Simulation summary

Task: estimate the r2SCAN on r2SCAN+rVV10 geometries result for a surface Hf atom (bonded to 4 O, and to O of the adsorbate; 0.8 Å below the adsorbate-free surface's top heavy atom) beside intact adsorbed HCOOH on pristine monoclinic HfO2(001) (adsorption density 0.95 nm⁻²) (remark: the surface is metastable, as it has a lower form; at best metastable, as a reacted form is lower; a bond of the surface opens).
Answer: Bader charge of Hf (ground state) 2.56 e and Bader charge of Hf (with the core hole, counting its charge) 2.71 e

Task: estimate the r2SCAN on r2SCAN+rVV10 geometries result for a Hf atom (bonded to 4 N, and to 2 O of the surface) of intact adsorbed Hf(NEtMe)4 on hydroxyl-covered monoclinic ZrO2(-111) with a bridging OH density of 4.5 × 10¹⁴ cm⁻² (adsorption density 0.75 nm⁻²) (remark: at best metastable, as a reacted form is lower; a bond of the surface opens).
Answer: Bader charge of Hf (ground state) 2.45 e, Bader charge of Hf (with the core hole, counting its charge) 2.44 e and adsorbate's gain of Bader electrons with the core hole (which overstates the charge transfer) 0.26

Task: estimate the r²SCAN result for a Sc substitutional on Hf (ScHf) in hafnon (HfSiO4) (charge -1, atom: Hf with 8 O at 2.07 to 2.29 Å, 3.6 Å from the defect).
Answer: Bader charge of Hf (ground state) 2.73 e and change in the Bader charge of Hf (from the perfect crystal) -0.01 e

Q: What does r²SCAN give for Ge on Al's site next to Hf on Al's site in alpha-Al2O3 (R-3c) (charge 0, atom: Hf with 6 O at 2.04 to 2.12 Å and 1 Ge at 2.56 Å, part of the defect)?
A: The Bader charge of Hf (ground state) is 2.50 e.

Task: estimate the r²SCAN result for a Hf atom (bonded to 7 O at 2.03 to 2.57 Å; bonded to the added O; 2.9 Å into the monoclinic HfO2(010) from the electrode's outer plane) at interstitial O (1.9 Å into the monoclinic HfO2(010) from the electrode's outer plane) in a stack of monoclinic-phase HfO2(010) between two Pt(111) electrodes (remark: one small model of the interface).
Answer: Bader charge of Hf (ground state) 2.70 e and gain of electrons on the atom with a core hole (in the bands within about 1 eV of the Fermi level) 0.06

Q: What does r²SCAN give for Hf migration by the vacancy mechanism in OsAl (Pm-3m) (on Al's site, paired with a vacancy of Al)?
A: The Bader charge of Hf (at the transition state) is 1.67 e, the magnetic moment of Hf (at the transition state) is 0 μB, the relaxation volume (at the transition state) is 8.1 Å³ and the shortest Hf-Os distance (at the transition state) is 2.52 Å.